Calculated properties

formula & space group & system & theory & work function φ [eV] \\
\hline
intermetallic Sc$_4$TaRu$_5$(110) surface & P4/mmm & - & r2SCAN+rVV10 & 4.25 \\
intermetallic Na$_3$Li(010) surface & Immm & - & r2SCAN meta-GGA & 2.86 \\
Y2Pd4Zn3 & Cmce & (101) surface & r2SCAN meta-GGA & 4.13 \\
L12 Cu$_3$Au(110) surface & Pm$\bar{3}$m & - & r2SCAN meta-GGA & 4.60 \\
Ti2Ir6B & Fm-3m & (331) surface & r2SCAN meta-GGA & 4.74 \\
Fe$_2$CuGe$_2$ (iron copper germanide) & Pmma & (211) facet & r2SCAN meta-GGA & 4.54 \\
YScAl & Cmcm & (031) surface & r2SCAN+rVV10 & 3.23 \\
Sc$_3$InO$_2$ (scandium indium oxide) & Pmmn & (012) facet & r2SCAN+rVV10 & 3.76 \\